Computed values

formula & system & method & remark & result \\
\hline
bare InAs(110) & band of the antisymmetric Hf-Cl stretch of Cl bonded to Hf (one mode per cell) at the reacting site after the step HfCl4 → HfCl3* + Cl*, 1.6 nm² cell & rev-vdW-DF2 & not checked against measurements; the product may have lower forms & IR intensity per cell with the field normal to the surface 0.0 km/mol \\
heavily germanium-doped BAs (F-43m, 2.3×10²¹ dopant atoms/cm³ on 6.25% of the boron sites) & regularly spaced neutral dopants, constrained to the pristine r2SCAN cell, no SO coupling & HSE06 on r2SCAN geometries & not checked against measurements & energy shift of the top of the valence band on doping, with the cores of the host atoms lined up -0.055 eV; unfolded weight at the valence band edge E_v 98 %; germanium character of the valence band edge 4.1 %; energy shift of the bottom of the conduction band on doping, with the cores of the host atoms lined up -0.260 eV; spectral weight P_Km(k) of the conduction band edge state 95 %; CBM weight on Ge 9.3 % \\
In-Ga-Zn oxide (amorphous, 2:1:1 metal atomic ratio) & O atom (bonded to 2 In, 1 Ga and 1 Zn; 3.50 Å from the defect) at interstitial H (charge -1; as H on metal; nearest metals In at 1.8 Å, In at 2.1 Å, In at 2.8 Å, Ga at 3.1 Å and In at 3.2 Å) & DFT-r2SCAN & not checked against measurements; a learned potential made the glass; usually not the lowest form at this charge; without the cell's charged background, about 0.2 eV higher per unit of positive charge; with the core hole its sign may differ & O 1s binding energy shift in the initial-state approximation, relative to the O mean in the pristine film 0.10 eV; initial-state O 1s core-level binding energy shift relative to the same atom in the defect-free structure -0.29 eV \\
reaction AlH3(N(CH3)3)* → AlH3* + N(CH3)3* on Al/Ni-terminated NiAl(110) precovered with 1.2 iPr-dad per nm² & 1.64 nm² cell, iPr-dad: 1,4-diisopropyl-1,4-diazabutadiene & rev-vdW-DF2 & this method missed its lab check on clean surfaces' barriers; the barrier may be too high, as the path starts above the reactants' lowest state; the clean surface's cell may differ in width; the clean surface's value is doubtful & transition-state destabilisation relative to the clean surface, both energies referenced to the gas (positive = less stable) 0.27 eV \\
diamond (carbon) & Mo_{C}, off-centre Mo configuration, q = +2, n_def = 1 × 10^20 cm^-3, phonon–electron scattering omitted & PBEsol (partly with r2SCAN force constants) + T-matrix and Boltzmann transport & the same calculation in r2SCAN missed its lab check on dopants that give free carriers; from a small supercell, whose images affect the defect strongly & ⟨τ_ph-def⁻¹⟩ at 4 THz (mass difference only) 3.6 ns⁻¹; ⟨τ_ph-def⁻¹⟩ at 6 THz (mass difference only) 45 ns⁻¹; ⟨τ_ph-def⁻¹⟩ at 8 THz (mass difference only) 660 ns⁻¹; ⟨τ_ph-def⁻¹⟩ at 12 THz (mass difference only) 130 ns⁻¹; ⟨τ_ph-def⁻¹⟩ at 16 THz (mass difference only) 63 ns⁻¹; ⟨τ_ph-def⁻¹⟩ at 24 THz (mass difference only) 79 ns⁻¹ \\
a-Ga-Zn-O (cation ratio Ga:Zn = 1:2) & Ga atom (bonded to 4 O at 1.81 to 1.87 Å), sample 7, generated by quenching, no defect introduced & LAK on r2SCAN geometries & such values missed their lab check; a learned potential made the glass & ⁷¹Ga C_Q 11.3 MHz \\
In-Ga-Zn oxide (amorphous, 1:1:2 metal atomic ratio) & O vacancy (charge 0) & DFT-r2SCAN & not checked against measurements; a learned potential made the glass; with the core hole its sign may differ; some sites may ionize in a larger cell; some sites aren't minima in HSE06; some sites include a lasting rearrangement of the glass & initial-state ΔE_B(O 1s) (mean for the defect's O neighbors within 4 Å, referenced to the same atoms in the defect-free cell, averaged over 32 sites) 0.01 eV; initial-state O 1s BE shift (avg. over O within 4 Å of the defect vs. same atoms without it, min. of 32 sites) -0.14 eV; highest of 32 per-site averages of the initial-state O 1s XPS binding energy shift for oxygen within 4 Å of the defect, with respect to the same atoms in its absence 0.19 eV; spread (1σ) of the initial-state O 1s BE shift among 32 sites, each the average over O atoms within 4 Å of the defect, relative to the same atoms in the defect-free structure 0.07 eV \\
a-Si3N4 (NH2 areal density = 4.3 nm⁻², NH areal density = 4.3 nm⁻²) & etch step (*N)2SiF2 + HF(g) + NH3(g) → (*N)SiF3 + *NH + NH3(g) (HF breaking the Si-N back bond, with NH3 as the proton's relay; once the site has reacted with 1 HF), attack on the 1.71 Å bond of the Si with pre-reaction bonds to F (1.59, 1.60 Å) and N (1.71, 1.73 Å), in a cell of 1.16 nm² & rev-vdW-DF2//r2SCAN+rVV10 & not checked against measurements; a better way to the gas may need less; its edge-sharing tetrahedra may be unusually reactive; one patch of a glass that a learned potential made; one site of one small amorphous model; the surface is metastable, as it has a lower form & desorption energy of the gas-phase product 0.27 eV \\
In-Ga-Zn oxide (amorphous, 1:2:1 metal atomic ratio) & Zn atom (with a share of the trapped electrons; neighbours O at 1.93, 2.00 and 2.05 Å; nearest metal Zn at 2.53 Å; 3.89 Å from the defect) at interstitial H (charge -1; as a hydroxyl; nearest metals Ga at 2.5 Å, In at 2.7 Å, In at 3.0 Å, Ga at 3.1 Å and Zn at 3.1 Å) & HSE06 on r2SCAN geometries & such values missed their lab check; a learned potential made the glass; it may ionize in a larger cell; metals trap two of the electrons, and in HSE06 such forms are almost never as stable as charge +1 & zinc-67 quadrupolar coupling C_Q -14.3 MHz; electric-field-gradient (EFG) asymmetry η 0.86 \\
hydroxylated anatase TiO2(001), with 4.7 terminal OH per nm² & surface O atom (bonded to H, and to C of the adsorbate; accepting an H bond from O, donating an H bond to O; 1.3 Å above the adsorbate-free surface's top heavy atom) beside reacted MeCHO (turned into C2H5O2 (with OH from the slab, on Ti)), coverage 0.78 per nm² & r2SCAN ΔSCF on r2SCAN+rVV10 geometries & the real surface's full reconstruction is left out; other products may be lower & O 1s binding energy (referenced to the vacuum level of the adsorbate-free surface, calibrated to one measured line) 538.01 eV; ΔBE(O 1s) vs. the substrate peak 2.36 eV; O 1s core-level shift excluding final-state screening, relative to the same line of the substrate 0.36 eV; relaxation contribution to the O 1s chemical shift with respect to the substrate peak 2.00 eV \\
amorphous InGaZnO4 with 6.9 OH per nm² & band of the O-H stretch of weakly hydrogen-bonded OH bonded to two Zn (one mode per cell) at the reacting site before the step O-HfCl3* + H2O → O-HfCl2(OH)* + HCl (earlier: HfCl4 binds at O-H and loses Cl as HCl), 1.2 nm² cell & r2SCAN+rVV10 & not checked against measurements; one small patch, and a learned potential made the glass; other bonds also changed, which the equation doesn't show & IR intensity per cell with the field normal to the surface 26 km/mol \\
sublimation Zn3(C5H12N3)3(Et)3(s) → Zn3(C5H12N3)3(Et)3(g) (C5H12N3 has SMILES CN(C)C(=[N-])N(C)C) & molecular solid crystallizing in P-1, primitive cell containing 2 formula units & rev-vdW-DF2 & this method missed its lab check on differences between like compounds; this functional's sublimation energies depend on the pseudopotentials & magnitude of the static lattice energy (vibrations neglected) 172.8 kJ mol⁻¹; ΔH_sub(298 K) estimated as ΔE_static − 2RT 167.9 kJ mol⁻¹; E(unrelaxed isolated molecule) − E(crystal per molecule) 187.5 kJ mol⁻¹; molecular relaxation energy (gas-phase minimum minus isolated molecule at its crystal geometry) -14.6 kJ mol⁻¹ \\